Simulation summary

Task: estimate the rev-vdW-DF2 result for BSe3W (space group P-3m1).
Answer: atomic volume 18.9 A^3/atom

Task: estimate the DFT (r2SCAN) result for double perovskite La2NaO6Os.
Answer: net magnetic moment μ 0.00 μB/atom

Q: What does r2SCAN+rVV10, for its lowest face give for Ge6NaNb6Sb6 (space group P4/nmm)?
A: The E_surf is 0.23 J m⁻² and the work function Φ is 2.70 eV.

Task: estimate the DFT (r2SCAN) result for the (001) surface of Sr4Nb4O13(O2) (space group P21).
Answer: IP 5.49 eV

Q: What does DFT (r2SCAN) give for GaGe4Nb5Rh5 (space group I-4)?
A: The formation energy per atom is -0.61 eV/atom.

Task: estimate the DFT (r2SCAN) result for CaCu4P2 (space group P42/mnm).
Answer: density ρ 5.96 g/cm3, formation energy ΔE_cp relative to the most competing phases -24 meV per atom, E_coh per atom 4.00 eV/atom and DOS(E_F) 0.17 per eV per atom

Q: What does DFT (r2SCAN) give for N4Si2W (space group P63/mmc)?
A: The incompressibility is 112 GPa.

Task: estimate the r2SCAN+U result for O6W2Zn (space group Pmn21).
Answer: shear modulus μ 74 GPa and E-modulus 191 GPa

Task: estimate the r2SCAN+U result for CuCrO4 (copper(II) chromate) (space group Imma).
Answer: density ρ 4.13 g/cm3 and formation energy ΔE_cp relative to the most competing phases 39 meV per atom

Task: estimate the DFT (r2SCAN) result for the (112) surface of PrSi2 (space group I41/amd).
Answer: E_surf 0.68 J m⁻²

Q: What does hybrid DFT (HSE06) give for K6S2Te (space group Immm)?
A: The calculated band gap is 2.92 eV.

Task: estimate the DFT (r2SCAN) result for N12Sc6Ti7 (space group R-3).
Answer: formation energy per atom -1.99 eV/atom